Simulation summary

Crystal, Space group, Theory, Result, measured
Ti4ZnGa3, Fmmm, DFT (r2SCAN), density 6.30 g/cm³; energy above competing phases 12 meV/atom; cohesive energy 4.06 eV/atom; states at Fermi level 0.67 per eV per atom, -
Zn₄MgSe₅, #36, DFT (r2SCAN), density 4.82 g/cm³; energy above competing phases 9 meV/atom; cohesive energy 2.99 eV/atom, -
SrThBr6, Pmma, r2SCAN+rVV10, density 5.57 g/cm³; energy above competing phases 32 meV/atom; cohesive energy 4.26 eV/atom, -
ZrSc₄N₄, #87, DFT (PBEsol), density 4.77 g/cm³; energy above competing phases 34 meV/atom; states at Fermi level 0.27 per eV per atom, -
HfLiS₂, #160, DFT (r2SCAN), density 5.80 g/cm³; energy above competing phases 75 meV/atom; cohesive energy 5.11 eV/atom; states at Fermi level 0.31 per eV per atom, -
ZrHf₂N₄, #63, DFT (r2SCAN), density 9.99 g/cm³; energy above competing phases 0 meV/atom; cohesive energy 7.22 eV/atom, -
olivine-type CaYGaO4, Pnma, DFT (r2SCAN), density 4.43 g/cm³; energy above competing phases -16 meV/atom; cohesive energy 6.02 eV/atom, -
NbLuC₂, #166, DFT (r2SCAN), density 9.68 g/cm³; energy above competing phases -59 meV/atom; cohesive energy 7.18 eV/atom; states at Fermi level 0.15 per eV per atom, -
HgP₄, #164, r2SCAN+D4, density 4.82 g/cm³; energy above competing phases 43 meV/atom, -
TiSnB₂O₆, #148, DFT (r2SCAN), density 4.24 g/cm³; energy above competing phases 66 meV/atom; cohesive energy 6.24 eV/atom, -
ScAlN2, Pna21, DFT (r2SCAN), density 3.42 g/cm³; energy above competing phases 177 meV/atom; cohesive energy 6.03 eV/atom, -
Nb₃Ba₅O₁₃, #176, DFT (PBEsol), density 4.95 g/cm³; energy above competing phases 97 meV/atom, -
InCa, #221, r2SCAN+rVV10, density 4.62 g/cm³; energy above competing phases 8 meV/atom; cohesive energy 3.01 eV/atom; states at Fermi level 0.42 per eV per atom, -
PbSc2Te4, C2/m, DFT (r2SCAN), density 5.75 g/cm³; cohesive energy 4.00 eV/atom, -
24R-SiC, -, DFT (r2SCAN), density 3.22 g/cm³; energy above competing phases -300 meV/atom; cohesive energy 6.44 eV/atom, "SiC (6H, P63mc): density 3.22 g/cm³ (ceramic, 298 K, hot-pressed SiC-N grade, minor sintering additives, about 0.6 wt% O); SiC (phase not stated): cohesive energy 6.34 eV per atom"
Ga₃Cu₃Te₄Se₂, #5, r2SCAN+rVV10, density 5.90 g/cm³; energy above competing phases 17 meV/atom; cohesive energy 3.46 eV/atom, -